PBEsol ΔSCF on r2SCAN+rVV10 geometries run on bare NiSi(010), in the setting Pnma, whose b is the shortest axis, B atom (bonded to 4 H and B) of intact adsorbed B2H6, coverage 0.89 per nm² (remark: not checked against measurements; the thin slab distorts; the surface is metastable, as it has a lower form; at best metastable, as a reacted form is lower; a bond of the surface opens) finished: EB(B 1s) + Φ(adsorbate-free surface) − EB(B 1s, B bonded to 4 H and B in B2H6 gas) = -3.06 eV
r2SCAN ΔSCF run on beta-Si3N4, (H(i) + B(Si)) complex, charge 0, atom: B with 3 N at 1.47 to 1.52 Å, part of the defect (remark: such values missed their lab check, which had only other elements) finished: B 1s XPS chemical shift vs. B on the Si site (q = -1) = 0.65 eV, B 1s initial-state CLS vs. B_Si (q = -1) = 0.64 eV, final-state component of the B 1s CLS (vs. B_Si with q = -1) = 0.01 eV
r2SCAN ΔSCF on r2SCAN+rVV10 geometries run on NH2-terminated AlN(0001) with NH3 replacing NH2 on one in four of the top Al atoms, B atom (bonded to 3 Cl, and to N of the surface) of intact adsorbed BCl3, coverage 1.00 per nm² (remark: not checked against measurements; the slab has an unscreened polarization field) finished: boron 1s core-electron binding energy shift (ΔCEBE) from B bonded to 3 Cl in gaseous BCl3 = -3.45 eV, B 1s initial-state shift vs. B bound to 3 Cl in BCl3(g) = -1.99 eV, core-hole screening part of the B 1s CLS relative to B coordinated to 3 Cl in an isolated BCl3 molecule = -1.46 eV
PBEsol ΔSCF on r2SCAN+rVV10 geometries run on Cu(111) (clean surface), B atom (bonded to 3 H, and to 3 Cu of the surface) of intact adsorbed BH3, coverage 1.14 per nm² (remark: not checked against measurements) finished: work-function-corrected B 1s binding energy shift vs. B with 3 bonded H neighbours in BH3 vapour (Φ of the adsorbate-free surface added) = -5.16 eV
PBEsol ΔSCF on r2SCAN+rVV10 geometries run on Mo(110) (clean surface), B atom (in B2H5; bonded to 3 H and B, and to 3 Mo of the surface) of reacted B2H6 (split into B2H5 (on Mo) and H (on Mo)), coverage 0.89 per nm² (remark: not checked against measurements; other products may be lower) finished: EB(B 1s) + Φ(adsorbate-free surface) − EB(B 1s, B bonded to 4 H and B in B2H6 gas) = -2.91 eV
PBEsol ΔSCF on r2SCAN+rVV10 geometries run on Ir(111) slab with a p(2×2) array of O adatoms in threefold fcc positions (¼ monolayer), B atom (bonded to O and 3 Ir of the surface) of reacted BH3 (split into B (on Ir and O), 2 × H (on Ir) and OH (with O from the slab, with no bond to the surface)), coverage 0.98 per nm² (remark: not checked against measurements; other products may be lower) finished: work-function-corrected B 1s binding energy shift vs. B with 3 bonded H neighbours in BH3 vapour (Φ of the adsorbate-free surface added) = -2.42 eV
PBEsol ΔSCF on r2SCAN geometries run on diamond cubic Si (Fd-3m), interstitial B, charge -1, atom: B with 4 Si at 1.94 to 2.10 Å, part of the defect (remark: such values missed their lab check, which had only other elements; one k-point can split like atoms by about 0.3 eV) finished: B 1s XPS chemical shift vs. B on the Si site (q = -1) = -0.49 eV
PBEsol ΔSCF on r2SCAN+rVV10 geometries run on (101)-oriented α-cristobalite SiO2 with a single-silanol surface concentration of 4.9 × 10¹⁴ cm⁻², B atom (bonded to 3 H, and to O of the surface) of intact adsorbed BH3, coverage 0.61 per nm² (remark: not checked against measurements) finished: boron 1s core-electron binding energy shift (ΔCEBE) from B bonded to 3 H in gaseous BH3 = -3.12 eV
PBEsol ΔSCF on r2SCAN geometries run on zinc-blende BN, (V(B) + C(N)) complex, charge -2, atom: B with 1 C at 1.55 Å and 3 N at 1.55 to 1.61 Å, 1.6 Å from the defect (remark: such values missed their lab check, which had only other elements) finished: EB(B 1s) − EB(B 1s, perfect crystal) = -2.10 eV
r2SCAN ΔSCF run on zincblende AsB, zinc dopant on a boron site, charge -1, atom: B with 4 As at 2.05 to 2.08 Å, 3.4 Å from the defect (remark: such values missed their lab check, which had only other elements) finished: EB(B 1s) − EB(B 1s, perfect crystal) = -0.43 eV, initial-state contribution to the B 1s core-level shift relative to the perfect crystal = -0.43 eV, final-state relaxation contribution to the B 1s BE shift from the perfect-lattice value = 0.00 eV
PBEsol ΔSCF on r2SCAN geometries run on wurtzite GaN, (H(i) + B(Ga)) complex, charge +1, atom: B with 3 N at 1.52 Å, part of the defect (remark: such values missed their lab check, which had only other elements) finished: B 1s XPS chemical shift vs. B on the Ga site (q = 0) = 0.25 eV
r2SCAN ΔSCF on r2SCAN+rVV10 geometries run on hydroxyl-terminated α-Al2O3(0001) at a bridging OH coverage of 15.3 nm⁻², B atom (bonded to 3 C, and to O of the surface) of intact adsorbed BMe3, coverage 0.73 per nm² (remark: not checked against measurements) finished: core-level B 1s binding-energy shift (relative to B bonded to 3 C in gaseous BMe3) = -2.43 eV, initial-state part of the B 1s shift (relative to B bonded to 3 C in gaseous BMe3) = -0.87 eV, final-state (screening) part of the B 1s shift (relative to B bonded to 3 C in gaseous BMe3) = -1.56 eV